Simulation summary

alpha-Al2O3 [R-3c], La on Al's site next to Si on Al's site, charge 0, spin 1/2, about C1 symmetry, nucleus: Al with 6 O at 1.71 to 2.05 Å, 3.91 Å from the atom with the most spin by DD-PBE0 on HSE06 geometries (remark: this charge is never the stable one) -> ²⁷Al quadrupolar coupling constant -14.5 MHz, Voronoi spin population of the atom 0.009 electrons
cubic ordered In0.25Al0.75P [P-43m, cubic], Rh_Al center, ordered alloy, chemical potentials referenced to the elemental phases by rev-vdW-DF2 with HSE06 band edges (remark: not checked against measurements) -> defect formation enthalpy with the Fermi energy at midgap 2.27 eV, energetically most favorable charge state, Fermi level halfway between VBM and CBM 0.00 e
SiH2I2 adsorbed on Si-terminated NiSi2(111) precovered with 7.8 Cl per nm², in-plane cell area 1.15 nm² by rev-vdW-DF2 -> intramolecular I–Si bond length of the adsorbed species 2.45 Å, intramolecular Si–H bond length of the adsorbed species 1.49 Å
α-quartz GeO2 [P3121], F on O's site next to Hf on Ge's site, charge 0, spin 1/2, about C1 symmetry, nucleus: F with 1 Hf at 1.97 Å, part of the defect, 2.41 Å from the atom with the most spin by hybrid DFT (HSE06) (remark: this charge is never the stable one; in a test radical the isotropic part was over 25% off the all-electron value) -> ¹⁹F hyperfine A-tensor eigenvalue with the smallest absolute value 295 MHz, middle-magnitude ¹⁹F HFC tensor principal component 298 MHz, principal fluorine-19 hyperfine coupling of greatest magnitude 785 MHz, core contribution to the ¹⁹F Fermi-contact hyperfine coupling -108 MHz
reaction H2* + Cl* → HCl* + H* on Si-terminated MnP-type RhSi(011) (axes b < a < c) precovered with 8.8 Cl per nm², in-plane cell area 1.58 nm² by harmonic transition-state theory on r²SCAN+rVV10//rev-vdW-DF2 (remark: the same calculation in rev-vdW-DF2 missed its lab check on clean surfaces' barriers) -> lg(kf/s⁻¹) at 200 °C, site-normalised, unit coverages 6.4, lg(kf/s⁻¹) at 300 °C, site-normalised, unit coverages 7.5, lg(kf/s⁻¹) at 400 °C, site-normalised, unit coverages 8.3, log₁₀(k_−1/s⁻¹), reverse step, per site with θ = 1 for each reacting adsorbate, T = 300 °C 6.9
amorphous In2O3, O atom (bonded to 3 In at 2.05 to 2.10 Å), defect-free, quenched sample 5 by r²SCAN with semicore states (remark: such values missed their lab check; a learned potential made the glass; the sign means little, as η is near 1) -> ¹⁷O quadrupolar coupling constant C_Q 3.31 MHz
In-Ga-O in the amorphous phase (In:Ga at. ratio 2:1), O atom (bonded to 2 In and 1 Ga; 1.87 Å from the defect) at interstitial H (charge -1; as a hydroxyl; nearest metals In at 2.5 Å, Ga at 2.6 Å, In at 2.6 Å, In at 2.7 Å and In at 3.3 Å) by DFT (r2SCAN) (remark: such values missed their lab check; a learned potential made the glass; metals trap two of the electrons, and in HSE06 such forms are almost never as stable as charge +1) -> ¹⁷O quadrupolar coupling constant C_Q 5.16 MHz, quadrupole asymmetry parameter η 0.27
cation-codoped polar orthorhombic HfO2 containing Ca (6.25% of cation sites) and Nb (12.5% of cation sites), unstressed, disorder represented by a single Hf26Nb4Ca2O64 quasirandom cell by r²SCAN+rVV10 (remark: linear only in small fields) -> mean static relative permittivity at constant strain 25.5, εaa(0) at fixed strain, a being the long axis 20.8, b-axis static k value at fixed strain 30.5, static dielectric constant parallel to the polarization axis c at constant strain 25.0